LaFe2Si2 (I4/mmm, tetragonal) | HSE (remark: without LO-TO splitting) | highest zone-center phonon frequency: 443 cm⁻¹
Cu2InGaSe3S (P1, triclinic) | GGA-PBEsol | shear modulus (Hill average): 27.28 GPa | Young's modulus (Hill average): 72.42 GPa | Poisson's ratio (Hill average): 0.327 | longitudinal speed of sound in a polycrystal: 4.393 km/s | transverse speed of sound in a polycrystal: 2.225 km/s | elastic Debye temperature: 265.5 K
Co7Al (Fm-3m, cubic) | r²SCAN | volume: 11.1 Å³ per atom
NaBaAs (P63/mmc, hexagonal) | r²SCAN | volume: 31.0 Å³ per atom
Ba2CaB2Te2Se4 (P-1, triclinic) | r²SCAN | calculated band gap: 2.20 eV
Na4BaP2 (R-3m, rhombohedral) | WC | bulk modulus: 31 GPa
NiIn4 (Pm-3m, cubic) | SCAN | density of states within about 0.2 eV of the Fermi level: 0.502 states/eV per atom
La2NiZn (Amm2), +1.5% biaxial strain in the (001) plane | HSE | volume: 26.5 Å³ per atom
GeSc2Se4 (R3m, rhombohedral) | rVV10 (remark: doubtful: the gap is so narrow that the bands may be crossed or inverted) | calculated band gap: 0.02 eV
KHI2 (C2/c, monoclinic) | TASK | hole mass (harmonic mean over directions): 0.840 m_e
RbKBr2 (Fm-3m, cubic), on the lattice of RbKCl2 | HSE (remark: without LO-TO splitting) | highest zone-center phonon frequency: 112 cm⁻¹
Ag2Ga2STe3 (C2, monoclinic), at 4.5 GPa | GGA-PBEsol | volume: 24.9 Å³ per atom
As5AlN3P3 (P3m1, trigonal) | r²SCAN | density: 3.623 g/cm³ | mean distance to the nearest neighbour: 2.131 Å | lattice constant a: 3.627 Å | lattice constant c: 21.58 Å | mean distance from the As site to its first shell of neighbours: 2.279 Å
Y2CrN (R-3m, rhombohedral), +1.5% biaxial strain in the (0001) plane | r²SCAN | strain normal to the (0001) plane: -0.699 %
D022 VNi3, +1.5% biaxial strain in the (001) plane, other dimensions held | GGA-PBEsol | lowest optical phonon at the zone centre (negative if imaginary): 198.8 cm⁻¹
MgCdHg2Se4 (Cm) | M06-HF | calculated smallest direct gap: 5.571 eV
W2PtAg (Amm2) | r²SCAN | calculated band gap: 0.00 eV
Mg4SiSn (P4/mmm, tetragonal) | r²SCAN | density: 2.881 g/cm³ | mean distance to the nearest neighbour: 2.810 Å | lattice constant a: 4.623 Å | lattice constant c: 6.580 Å | mean distance from the Si site to its 8 nearest neighbours: 2.797 Å
Ta2CoAl3 (R-3m), at 7.5 GPa | GGA-PBEsol | volume: 13.9 Å³ per atom
YScAl2N4 (C2/m), -1.2% biaxial strain in the (010) plane | GGA-PBEsol | calculated band gap: 0.59 eV
CaInLaGa (F-43m, cubic) | GGA-PBEsol | elastic constant C44: 40.57 GPa | Drude plasma energy (mean over directions): 4.603 eV | resistivity times mean free path, ρλ (mean over directions): 13.03 10⁻¹⁶ Ω m² | Poisson's ratio (Hill average): 0.269 | longitudinal speed of sound in a polycrystal: 3.842 km/s | transverse speed of sound in a polycrystal: 2.160 km/s
Ag2CuAl (P4/mmm, tetragonal) | r²SCAN+SOC | calculated band gap: 0.00 eV
Al3N2As (P63mc, hexagonal) | r²SCAN+rVV10 | density of states within about 0.4 eV of the Fermi level: 0.088 states/eV per atom
Sr2Mg3AsP7 (Cm, monoclinic) | PET-OMAD-S (machine-learned potential) | shear modulus (Hill average): 36.57 GPa | Young's modulus (Hill average): 90.12 GPa | highest zone-centre vibration of the computed cell: 485.9 cm⁻¹ | energy of mixing from Sr5AsP7 and Mg5AsP7 in the Cm structure: 4.43 meV/atom | Poisson's ratio (Hill average): 0.232 | longitudinal speed of sound in a polycrystal: 5.632 km/s